1. fcc Cu (perfect crystal), smallest cell, too small to slip, elongated along the normal to (513) at 0 K without lateral cell relaxation or shear, tensile stress counted positive: RPBE stress along the loading direction at 31.5% strain 16.9 GPa, stress along the loading direction at 33% strain 16.9 GPa, stress along the loading direction at 36% strain 16.7 GPa, stress along the loading direction at 39% strain 16.5 GPa
2. Σ9 (221)[1-10] symmetric tilt grain boundary in fcc Al, tension ⊥ GB, T = 0 K, fixed lateral cell, 80-site bicrystal, min. width 5.6 Å, GB–GB distance 14 Å, E_cut 450 eV, ε vs. clean bicrystal length, tension > 0: GGA-PBEsol (remark: a rearranged structure's, as it has already given way in part) stress along the loading direction at 21% strain 8.5 GPa, stress along the loading direction at 24% strain 9.3 GPa, stress along the loading direction at 24.75% strain 7.9 GPa, stress along the loading direction at 25.5% strain 8.2 GPa